Calculated properties

| Formula | Space group | System | Functional | Remark | Result |
|---|---|---|---|---|---|
| Y3TaO7 | #20 | +2% [010] uniaxial strain, lateral dimensions fixed | PBEsol | - | harmonic mean of the directional hole effective masses 1.808 mₑ; energy relative to the unstrained structure 4.336 meV atom⁻¹; applied uniaxial stress (σ > 0 for tension) 5.607 GPa |
| WMo3Te8 | Pmm2 | +2% uniaxial strain along [100] | rev-vdW-DF2 | - | harmonic mean of the directional hole effective masses 1.400 mₑ; energy relative to the unstrained structure 3.410 meV atom⁻¹; applied uniaxial stress (σ > 0 for tension) 2.155 GPa |
| PbSi2C3 | #44 | +2.4% [010] uniaxial strain, lateral dimensions fixed | PBEsol+D3(BJ) | doubtful | harmonic mean of the directional hole effective masses 0.866 mₑ |
| CdZnSn2O6 | #146 | - | PBE | - | harmonic mean of the directional hole effective masses 2.699 mₑ |